## Ni3Fe in P4/mmm, (110) surface, 5.2 Å film
DFT-HSE06 results
work function: 4.6 eV

## RhNbO4 in P2/c, (001) surface, 7.7 Å film
HISS results
ionization potential: 7.5 eV

## Hf<sub>4</sub>SnC<sub>2</sub>Bi in P-6m2
DFT-r2SCAN results
remark: doubtful
density of states within about 0.4 eV of the Fermi level: 0.369 states/eV per atom

## Y2GeAs, (010) film, about 11 Å thick (on the ordered crystal's own axes), with Lu for the outermost Y
optB86b-vdW results
density of states within about 0.2 eV of the Fermi level: 0.467 states/eV per atom

## Zn5HgS6 in P1
rVV10 results
density: 5.117 g/cm³
mean distance to the nearest neighbour: 2.378 Å
lattice constant a: 3.903 Å
lattice constant b: 6.674 Å
lattice constant c: 9.698 Å
mean distance from Hg to its 2 nearest neighbours: 2.463 Å

## Mg<sub>2</sub>Ir<sub>3</sub>Sb, (10-10) film, thickness ≈ 8 Å, indices referred to the ordered cell
HSEsol results
density of states within about 0.2 eV of the Fermi level: 0.464 states/eV per atom

## Zr<sub>2</sub>AuB<sub>2</sub> in Cmmm, (110) surface, 9.1 Å slab
DFT-PBEsol results
work function: 3.4 eV

## Ta<sub>4</sub>Al<sub>5</sub> in I4/mmm, Pb on the Al site (next to 8 Al and 4 Ta), 1 of 15 replaced
DFT-PBEsol results
density of states within about 0.4 eV of the Fermi level: 0.466 states/eV per atom